Calculated properties

Task: estimate the PET-OMat-S (machine-learned potential) result for FeNiSeTe (P-6m2, hexagonal) (2/2 SL).
Answer: bulk modulus K 73 GPa

Task: estimate the PET-OMat-S (machine-learned potential) result for Ga4PAsSb2 (Cm, monoclinic).
Answer: bulk modulus K 53 GPa

Task: estimate the PET-OMat-S (machine-learned potential) result for ZrCrN2 (P4/mmm).
Answer: bulk modulus K 202 GPa

Q: What does EAM (force field) give for Fe2CoAu (Pmmm, orthorhombic) (remark: doubtful: it relaxed to a cell whose proportions differ from the given one's by over 8%)?
A: The bulk modulus K is 147 GPa.

Task: estimate the PET-OMat-S (machine-learned potential) result for CaAlIn (Imma, orthorhombic) (1/1 SL).
Answer: bulk modulus K 41 GPa

Task: estimate the PET-OMat-S (machine-learned potential) result for MnCoPt3Ni3 (Pmmm, orthorhombic) (2/2 SL).
Answer: bulk modulus K 174 GPa

Q: What does GGA-PBE give for ordered Si0.5Ge0.5 (Pmma, orthorhombic) (4/4 SL)?
A: The bulk modulus K is 75 GPa.

Q: What does PET-MAD-S 1.6 (machine-learned potential) give for PdAuCu2Sn4 (P2/m, monoclinic) (1/1 SL)?
A: The bulk modulus K is 83 GPa.

Task: estimate the PET-OMat-S (machine-learned potential) result for WVO4 (Pnc2, orthorhombic).
Answer: bulk modulus K 186 GPa

Task: estimate the PET-OMat-S (machine-learned potential) result for Pb2SiGeC4 (P3m1, trigonal) (1/1 SL).
Answer: bulk modulus K 124 GPa

Task: estimate the GGA-PBEsol result for CaH2 (Fm-3m).
Answer: bulk modulus K 46 GPa

Task: estimate the PET-MAD-S 1.6 (machine-learned potential) result for YInN2 (R-3m, rhombohedral).
Answer: bulk modulus K 185 GPa

Task: estimate the Stillinger-Weber (force field) result for Cd2ZnS2Te (Imm2, orthorhombic).
Answer: bulk modulus K 65 GPa

Task: estimate the MACE-MPA-0 (machine-learned potential) result for AlGaB4N6 (Pm, monoclinic) (1/1 SL).
Answer: bulk modulus K 279 GPa

Q: What does PET-OMat-S (machine-learned potential) give for Ta4MoWCo2 (P4/nmm) (2 + 2 superlattice)?
A: The bulk modulus K is 203 GPa.

Task: estimate the PET-OMat-S (machine-learned potential) result for Li2Ag4SnGe (P4/nmm, tetragonal) (2/2 SL).
Answer: bulk modulus K 62 GPa

Task: estimate the MACE-MPA-0 (machine-learned potential) result for Mn6ZnHgCN (P4mm) (1 + 1 superlattice).
Answer: bulk modulus K 134 GPa

Task: estimate the PET-MAD-S 1.6 (machine-learned potential) result for CdMgZn2S4 (P-42m, tetragonal).
Answer: bulk modulus K 67 GPa

Q: What does PET-OMat-S+D3(BJ) (machine-learned potential) give for MgSn2I3Br3 (P-31m, trigonal) (2/2 SL)?
A: The bulk modulus K is 30 GPa.

Q: What does MACE-MPA-0 (machine-learned potential) give for Ti2TaNbCu2Ru2 (Pmm2, orthorhombic) (2/2 SL)?
A: The bulk modulus K is 174 GPa.

Task: estimate the SevenNet-0 (machine-learned potential) result for TaNb5C3N3 (P31m, trigonal) (1/1 SL).
Answer: bulk modulus K 287 GPa

Q: What does EAM (force field) give for CoNiCu2 (P2/c, monoclinic) (2/2 SL)?
A: The bulk modulus K is 141 GPa.

Q: What does Stillinger-Weber (force field) give for Zn4TeSeS2 (Cm, monoclinic) (1/1 SL)?
A: The bulk modulus K is 86 GPa.

Task: estimate the PET-OMat-S (machine-learned potential) result for MnCrRhCo (P4/mmm, tetragonal) (2/2 SL).
Answer: bulk modulus K 197 GPa

Task: estimate the PET-OMat-S (machine-learned potential) result for Ni3Sn2BiSb (Pm) (2 + 2 superlattice).
Answer: bulk modulus K 90 GPa

Q: What does PET-MAD-S 1.6 (machine-learned potential) give for TiTaWVC2 (Pm, monoclinic) (1/1 SL)?
A: The bulk modulus K is 237 GPa.

Q: What does SevenNet-l3i5+D3(BJ) (machine-learned potential) give for AgYF4 (R-3m)?
A: The bulk modulus K is 71 GPa.

Q: What does PET-OMAD-S (machine-learned potential) give for Al3SbAs2 (P3m1, trigonal)?
A: The bulk modulus K is 61 GPa.

Q: What does SevenNet-0 (machine-learned potential) give for LaCeCu2Sn2 (P-6m2, hexagonal) (2/2 SL)?
A: The bulk modulus K is 61 GPa.

Task: estimate the PET-OMAD-S (machine-learned potential) result for BaLaAl2Si2 (P6mm, hexagonal) (1/1 SL).
Answer: bulk modulus K 50 GPa

Q: What does PET-MAD-S 1.6 (machine-learned potential) give for ordered Hf0.5Ti0.5C (P4/mmm, tetragonal)?
A: The bulk modulus K is 222 GPa.

Q: What does GFN1-xTB (tight binding) give for Ga2Al2As3Sb (C2, monoclinic)?
A: The bulk modulus K is 61 GPa.